First-principles data

## Cu2Cd0.333Mg0.667SiSe4 (Pmn21), random alloy
r²SCAN results
mixing energy: 0.3 meV/atom
interaction parameter: 0.010 eV per shared site
density: 4.93 g/cm³
volume above Vegard's law: 0.0 %

## In₂Si₁.₈Ge₀.₂O₇ (C2/m), disordered solid solution
r²SCAN results
mixing energy: 1.8 meV/atom
interaction parameter: 0.108 eV per shared site
density: 5.08 g/cm³
volume above Vegard's law: 0.0 %

## Nb₀.₇₅Ta₀.₂₅As (I4₁md), disordered solid solution
r²SCAN results
mixing energy: -1.1 meV/atom
interaction parameter: -0.012 eV per shared site
density: 9.00 g/cm³
volume above Vegard's law: 0.0 %

## Ga₀.₇₅Fe₀.₂₅P (F4̄3m), disordered solid solution
r²SCAN results
mixing energy: 37.7 meV/atom
interaction parameter: 0.403 eV per shared site
density: 4.03 g/cm³
volume above Vegard's law: 3.5 %

## CuAl0.9Sc0.1O2 (P63/mmc), random alloy
r²SCAN results
mixing energy: 19.4 meV/atom
interaction parameter: 0.863 eV per shared site
density: 5.08 g/cm³
volume above Vegard's law: 0.1 %

## ScS₀.₅As₀.₅ (Fm3̄m), disordered solid solution
r²SCAN results
mixing energy: -20.3 meV/atom
interaction parameter: -0.163 eV per shared site
density: 4.27 g/cm³
volume above Vegard's law: 0.4 %

## BaZr₀.₂Si₀.₈(PO₄)₂ (C2/m), disordered solid solution
r²SCAN results
mixing energy: 11.7 meV/atom
interaction parameter: 0.875 eV per shared site
density: 3.93 g/cm³
volume above Vegard's law: -0.1 %

## In1.25Gd0.75O3 (Ia-3), random alloy
r²SCAN results
mixing energy: 43.9 meV/atom
interaction parameter: 0.468 eV per shared site
density: 7.29 g/cm³
volume above Vegard's law: 0.3 %

## Fe₂.₅V₂.₅SiB₂ (I4/mcm), disordered solid solution
r²SCAN results
mixing energy: 48.5 meV/atom
interaction parameter: 0.310 eV per shared site
net spin moment: 0.73 μB/atom
density: 6.25 g/cm³
volume above Vegard's law: 0.5 %

## Sc₁.₇₅Gd₀.₂₅O₃ (Ia3̄), disordered solid solution
r²SCAN results
mixing energy: 21.0 meV/atom
interaction parameter: 0.481 eV per shared site
net spin moment: 0.00 μB/atom
density: 4.47 g/cm³
volume above Vegard's law: 0.1 %

## Al₃.₅Fe₀.₅C₃ (R3̄m), disordered solid solution
r²SCAN results
mixing energy: 69.6 meV/atom
interaction parameter: 1.114 eV per shared site
net spin moment: 0.00 μB/atom
density: 3.27 g/cm³
volume above Vegard's law: 2.2 %

## V0.25Zr0.75N (Fm-3m), random alloy
r²SCAN results
mixing energy: 14.4 meV/atom
interaction parameter: 0.154 eV per shared site
density: 6.87 g/cm³
volume above Vegard's law: 2.6 %

## Cu₂SiSe₀.₃₁₂S₂.₆₈₈ (Cc), disordered solid solution
r²SCAN results
mixing energy: 3.2 meV/atom
interaction parameter: 0.069 eV per shared site
density: 4.15 g/cm³
volume above Vegard's law: 0.0 %

## Ca₀.₂₅Y₀.₇₅VO₃ (Pnma), disordered solid solution
r2SCAN+U results
remark: One of its two starts of the spins gave no result, and may have been far lower, so its energies are only upper limits
mixing energy: -5.1 meV/atom
interaction parameter: -0.135 eV per shared site
net spin moment: 0.35 μB/atom
density: 5.23 g/cm³
volume above Vegard's law: -0.2 %

## CdSn₀.₁Ge₀.₉As₂ (I4̄2d), disordered solid solution
r2SCAN+rVV10 results
mixing energy: 2.2 meV/atom
interaction parameter: 0.096 eV per shared site
density: 5.59 g/cm³
volume above Vegard's law: 0.0 %

## Cd₀.₆₂₅Fe₀.₃₇₅Se (P6₃mc), disordered solid solution
r2SCAN+rVV10 results
mixing energy: 17.3 meV/atom
interaction parameter: 0.148 eV per shared site
net spin moment: 0.00 μB/atom
density: 5.43 g/cm³
volume above Vegard's law: 0.5 %

## MgTaBiO₆ (P4₂/mnm), disordered solid solution
r²SCAN results
mixing energy: 16.7 meV/atom
interaction parameter: 0.300 eV per shared site
density: 7.80 g/cm³
volume above Vegard's law: 0.2 %

## MnCoSi₀.₅Ge₀.₅ (Pnma), disordered solid solution
r²SCAN results
mixing energy: 1.7 meV/atom
interaction parameter: 0.021 eV per shared site
net spin moment: 1.33 μB/atom
density: 7.28 g/cm³
volume above Vegard's law: 0.0 %

## CaV₀.₅Rh₁.₅O₄ (Pnma), disordered solid solution
r2SCAN+U results
mixing energy: 1.7 meV/atom
interaction parameter: 0.032 eV per shared site
density: 6.25 g/cm³
volume above Vegard's law: 0.1 %

## Mn₀.₅Sc₀.₅CoSi (Pnma), disordered solid solution
r²SCAN results
mixing energy: 38.5 meV/atom
interaction parameter: 0.462 eV per shared site
density: 5.69 g/cm³
volume above Vegard's law: 0.8 %

## ZrC₀.₅N₀.₅ (Fm3̄m), disordered solid solution
r²SCAN results
mixing energy: -54.0 meV/atom
interaction parameter: -0.432 eV per shared site
density: 6.88 g/cm³
volume above Vegard's law: 0.1 %

## BaZr₀.₂₅Bi₀.₇₅O₃ (Pm3̄m), disordered solid solution
r²SCAN results
mixing energy: -3.6 meV/atom
interaction parameter: -0.096 eV per shared site
density: 7.50 g/cm³
volume above Vegard's law: -0.4 %

## CaMn₀.₅Ti₀.₅O₃ (Pnma), disordered solid solution
r2SCAN+U results
mixing energy: -4.6 meV/atom
interaction parameter: -0.091 eV per shared site
net spin moment: 0.00 μB/atom
density: 4.31 g/cm³
volume above Vegard's law: 0.1 %

## Mo₀.₅Sn₀.₅O₂ (P4₂/mnm), disordered solid solution
r2SCAN+U results
mixing energy: 15.5 meV/atom
interaction parameter: 0.186 eV per shared site
net spin moment: 0.33 μB/atom
density: 6.50 g/cm³
volume above Vegard's law: 0.3 %